Task: estimate the DFT (PBEsol) result for a substitutional Ru impurity at the Fe site in hexagonal FePd3 [P63/mmc, hexagonal] (1 in 6).
Answer: density of states within about 0.4 eV of the Fermi energy 0.970 states/eV per atom, spin polarization ratio near the Fermi energy -30.84 %, net magnetic moment of the simulation cell (spin only) 23.59 μB and maximum local spin moment 3.333 μB

Task: estimate the r2SCAN meta-GGA result for cubic AuInSb [F-43m, cubic].
Answer: cell parameter a 6.719 Å

Task: estimate the HSE06 hybrid DFT result for skutterudite IrAs3.
Answer: calculated largest energy gap near the Fermi level 0.781 eV and calculated energy of the lowest unoccupied state relative to the highest occupied state 0.781 eV

Task: estimate the DFT (PBEsol) result for orthorhombic NbCoAs [Pnma, orthorhombic].
Answer: density of states within about 0.4 eV of the Fermi energy 0.761 states/eV per atom

Task: estimate the TPSS result for γ′-Pt3Al.
Answer: density of states within about 0.4 eV of the Fermi energy 0.586 states/eV per atom

Task: estimate the HSE06 hybrid DFT result for orthorhombic Ni6Pd2Sn3Sb [Pmm2, orthorhombic].
Answer: atomic volume 16.0 Å^3/atom

Task: estimate the PET-MAD-S 1.6+D3(BJ) (machine-learned potential) result for Hf5SSe9 [Cm].
Answer: ΔEf -1.58 eV per atom

Q: What does DFT-LDA give for hexagonal V4ZnAlC2 [P-6m2, hexagonal]?
A: The density of states within about 0.2 eV of the Fermi energy is 0.585 states/eV per atom.

Task: estimate the r2SCAN+rVV10 result for a substitutional Bi impurity at the Mn site in cubic Cs2MnBr6 [Fm-3m, cubic] (1 in 4).
Answer: net magnetic moment of the simulation cell (spin only) 10 μB and maximum local spin moment 3.263 μB

Q: What does PET-MAD-S 1.6 (machine-learned potential) give for the neutral C interstitial in tetragonal Hf2TiGe2 [P4/mbm, tetragonal] (30-atom cell, from the pure elements)?
A: The E_form is -1.19 eV.

Task: estimate the SevenNet-l3i5 (machine-learned potential) result for the (100) surface of ZrIrAs [Imm2] (6.2 Å film).
Answer: specific surface energy 1.69 J m-2

Q: What does TASK give for a substitutional Li impurity at the Mg site (site 2 of 3) in monoclinic Mg5Zn3O8 [P2/m, monoclinic] (1 in 10)?
A: The net magnetic moment of the simulation cell (spin only) is 0.940 μB and the maximum local spin moment is 0.097 μB.

Q: What does WC give for the (010) surface plane of orthorhombic MgCd2S3 [Cmc21, orthorhombic] (7.1 Å film)?
A: The electron affinity χ is 3.78 eV.

Task: estimate the DFT (PBEsol) result for a substitutional P impurity at the C site (site 5 of 8) in monoclinic TaSiC2 [Cm, monoclinic] (1 in 24) (remark: doubtful: it relaxed to a cell whose proportions differ from the given one's by over 8%).
Answer: ΔE_sub 0.86 eV

Q: What does AM05 give for orthorhombic Ba2Sr6Mg [Immm, orthorhombic] (remark: doubtful: it includes the strain energy of another functional's geometry)?
A: The mixing energy relative to Ba8Mg and Sr8Mg in the I4/mmm structure is -2.252 meV atom⁻¹.

Task: estimate the PBEsol0 result for orthorhombic Ag2HgSnSe4 [Pmn21, orthorhombic] (remark: doubtful).
Answer: calculated largest energy gap near the Fermi level 0.519 eV and calculated energy of the lowest unoccupied state relative to the highest occupied state 0.519 eV